With SevenNet-0 (machine-learned potential), we obtain for antifluorite Li2Te (-1% biaxial strain in the (001) plane) a lowest optical phonon at the zone centre (negative if imaginary) of 213.7 cm⁻¹.
Calculations on K2SnGeBr6 [R3] with r²SCAN yield a lowest optical phonon at the zone centre (negative if imaginary) of 30.30 cm⁻¹ and a long-wavelength refractive index (mean over directions) of 1.875.
With GGA-PBEsol, we obtain for CaAl2SnO6 [R3] a lowest optical phonon at the zone centre (negative if imaginary) of 177.8 cm⁻¹, a mean electronic relative permittivity of 3.993, a long-wavelength refractive index (mean over directions) of 1.998 and a birefringence (extraordinary less ordinary index) of -0.073.
Calculations on BeAg2GeS4 [I-42m] with PET-OMAD-S (machine-learned potential) yield a lowest optical phonon at the zone centre (negative if imaginary) of 60.38 cm⁻¹.
Calculations on CoNi5 [Cmmm] (on the lattice of CoCu5) with r²SCAN yield a lowest optical phonon at the zone centre (negative if imaginary) of 157.0 cm⁻¹.
Calculations on AlGa3AsSb3 [Pmm2] with HSE yield a lowest optical phonon at the zone centre (negative if imaginary) of 57.94 cm⁻¹.
With GGA-PBEsol, we obtain for Cu3SbSe4 [I-42m] a lowest optical phonon at the zone centre (negative if imaginary) of 58.59 cm⁻¹.
Calculations on InSnSb [P3m1] (+1.5% uniaxial strain along [0001], other dimensions held) with SevenNet-0 (machine-learned potential) yield a lowest optical phonon at the zone centre (negative if imaginary) of 58.54 cm⁻¹.